Computed values

r2SCAN meta-GGA predicts that the 193Ir Mössbauer parameters of orthorhombic B6 Ir8 Sr3 (Fmmm) has an average Mössbauer isomer shift (IS) referenced to iridium metal of 0.12 mm/s.
r2SCAN meta-GGA predicts that the 193Ir Mössbauer parameters of tetragonal Cu1 Ga4 Ir3 Y2 (P$\bar{4}$m2) has an average Mössbauer isomer shift (IS) referenced to iridium metal of 0.86 mm/s.
r2SCAN meta-GGA predicts that the 193Ir Mössbauer parameters of tetragonal Ir4 La2 Ni1 Sn3 (P$\bar{4}$m2) has an average Mössbauer isomer shift (IS) referenced to iridium metal of -0.09 mm/s.
r2SCAN meta-GGA gives the 193Ir Mössbauer parameters of monoclinic Ir3 Ru2 (C2/c) an average Mössbauer isomer shift (IS) referenced to iridium metal of 0.50 mm/s.
r2SCAN meta-GGA predicts that the 193Ir Mössbauer parameters of orthorhombic Ir3 Mn1 (Cmmm) has an average Mössbauer isomer shift (IS) referenced to iridium metal of 0.35 mm/s.
r2SCAN meta-GGA gives the 193Ir Mössbauer parameters of tetragonal Ir3 Mg1 Ta2 (P4/mmm) an average Mössbauer isomer shift (IS) referenced to iridium metal of 0.80 mm/s.
r2SCAN meta-GGA gives the 193Ir Mössbauer parameters of monoclinic Ir2 Nb1 Sn2 V1 (Pm) an average Mössbauer isomer shift (IS) referenced to iridium metal of 1.07 mm/s.
r2SCAN meta-GGA predicts that the 193Ir Mössbauer parameters of tetragonal Ir9 Ti1 W2 (P4/mmm) has an average Mössbauer isomer shift (IS) referenced to iridium metal of 0.47 mm/s.
r2SCAN meta-GGA gives the 193Ir Mössbauer parameters of orthorhombic Ga1 Ir3 La4 (Pmm2) an average Mössbauer isomer shift (IS) referenced to iridium metal of 2.17 mm/s.
r2SCAN meta-GGA gives the 193Ir Mössbauer spectrum of Sc2Ir3Si4 (Cmce) an average Mössbauer isomer shift (IS) referenced to iridium metal of 0.46 mm/s.
r2SCAN meta-GGA gives the 193Ir Mössbauer parameters of orthorhombic Ga5 Ir6 Zn1 (Immm) an average Mössbauer isomer shift (IS) referenced to iridium metal of -1.25 mm/s.
r2SCAN meta-GGA predicts that the 193Ir Mössbauer parameters of tetragonal Ir6 Ti1 W1 (P4/mmm) has an average Mössbauer isomer shift (IS) referenced to iridium metal of 0.54 mm/s.
r2SCAN meta-GGA gives the 193Ir Mössbauer spectrum of Ti2NiIr2CuAl2 (P-4m2) an average Mössbauer isomer shift (IS) referenced to iridium metal of 1.43 mm/s.
r2SCAN meta-GGA predicts that the 193Ir Mössbauer spectrum of Sc2Ir2Ga3Al (Cm) has an average Mössbauer isomer shift (IS) referenced to iridium metal of 0.84 mm/s.
r2SCAN meta-GGA gives the 193Ir Mössbauer parameters of tetragonal Ga5 Ir3 (P$\bar{4}$n2) an average Mössbauer isomer shift (IS) referenced to iridium metal of -0.91 mm/s.
r2SCAN meta-GGA predicts that the 193Ir Mössbauer parameters of tetragonal Ir3 Mg2 Pd1 Si4 (P$\bar{4}$m2) has an average Mössbauer isomer shift (IS) referenced to iridium metal of 1.02 mm/s.
r2SCAN meta-GGA gives the 193Ir Mössbauer parameters of hexagonal Ge1 Hf1 Ir1 (P$\bar{6}$2m) an average Mössbauer isomer shift (IS) referenced to iridium metal of 0.93 mm/s.
r2SCAN meta-GGA predicts that the 193Ir Mössbauer parameters of hexagonal Ga1 Ir1 Mn1 (P$\bar{6}$2m) has an average Mössbauer isomer shift (IS) referenced to iridium metal of 0.31 mm/s.
r2SCAN meta-GGA predicts that the 193Ir Mössbauer parameters of tetragonal Fe1 Ir2 Ni1 (I$\bar{4}$m2) has an average Mössbauer isomer shift (IS) referenced to iridium metal of 0.60 mm/s.
r2SCAN meta-GGA gives the 193Ir Mössbauer parameters of orthorhombic Al9 Ir3 Y2 (Cmcm) an average Mössbauer isomer shift (IS) referenced to iridium metal of 0.41 mm/s.
r2SCAN meta-GGA gives the 193Ir Mössbauer spectrum of YTi2Ir3 (P4/mmm) an average Mössbauer isomer shift (IS) referenced to iridium metal of 1.19 mm/s.
r2SCAN meta-GGA gives the 193Ir Mössbauer parameters of tetragonal Ca2 Ga4 Ir3 Zn1 (P$\bar{4}$m2) an average Mössbauer isomer shift (IS) referenced to iridium metal of 0.90 mm/s.
r2SCAN meta-GGA gives the 193Ir Mössbauer parameters of monoclinic Ba2 Bi1 Ir3 O12 (C2/m) an average Mössbauer isomer shift (IS) referenced to iridium metal of 0.41 mm/s.
r2SCAN meta-GGA gives the 193Ir Mössbauer spectrum of Ti2Co3Ir3 (Pmmm) an average Mössbauer isomer shift (IS) referenced to iridium metal of 1.25 mm/s.
r2SCAN meta-GGA gives the 193Ir Mössbauer parameters of tetragonal Ge3 Ir4 La2 Sc1 (P$\bar{4}$m2) an average Mössbauer isomer shift (IS) referenced to iridium metal of 0.39 mm/s.
r2SCAN meta-GGA predicts that the 193Ir Mössbauer parameters of orthorhombic Fe1 Ir2 (Cmcm) has an average Mössbauer isomer shift (IS) referenced to iridium metal of 0.44 mm/s.
r²SCAN+rVV10 predicts that the 193Ir Mössbauer parameters of monoclinic Cl6 Ir1 K3 (P2$_1$/c) has an average Mössbauer isomer shift (IS) referenced to iridium metal of -2.06 mm/s.
r2SCAN meta-GGA gives the 193Ir Mössbauer parameters of tetragonal Fe1 Ge3 Ir4 Y2 (P$\bar{4}$m2) an average Mössbauer isomer shift (IS) referenced to iridium metal of 0.29 mm/s.
r2SCAN meta-GGA gives the 193Ir Mössbauer parameters of tetragonal Ir3 Rh1 Si4 Y2 (P$\bar{4}$m2) an average Mössbauer isomer shift (IS) referenced to iridium metal of -0.04 mm/s.
r2SCAN meta-GGA gives the 193Ir Mössbauer parameters of tetragonal Ir3 La2 Ni1 Sn4 (P$\bar{4}$m2) an average Mössbauer isomer shift (IS) referenced to iridium metal of 0.13 mm/s.
r2SCAN meta-GGA gives the 193Ir Mössbauer parameters of monoclinic In3 Ir2 Sn1 Sr2 (Cm) an average Mössbauer isomer shift (IS) referenced to iridium metal of 0.16 mm/s.
r2SCAN meta-GGA predicts that the 193Ir Mössbauer parameters of orthorhombic Cr5 Ir6 Rh1 (Immm) has an average Mössbauer isomer shift (IS) referenced to iridium metal of 1.04 mm/s.